Simulation summary

Q: What does PBEsol give for MoMn3 (Immm) (-2.4% equibiaxial strain in (001)) (remark: without LO-TO splitting)?
A: The highest Γ-point phonon frequency is 299 1/cm.

Q: What does PBEsol give for Na2Cs2PoTe (Imma)?
A: The bulk modulus B is 15 GPa.

Q: What does optB88-vdW give for Na3SbS4 (P-43m) (remark: doubtful)?
A: The electron effective mass is 0.52 m₀.

Q: What does LDA give for AlGa3P3N (Pmm2)?
A: The DOS near EF (about ±0.2 eV) is 0.015 states/eV per atom.